We ran r2SCAN meta-GGA on a neutral Ga interstitial in Sr4RuGaO8 [Cmmm] (28-atom cell) (remark: not the ground state) and found that its net μ_spin per cell is 3 μ_B and its maximum spin magnetic moment on a single atom is 1.115 μ_B.

We ran r2SCAN meta-GGA on magnesium manganite [Fddd] and found that its maximum spin magnetic moment on a single atom is 3.410 μ_B.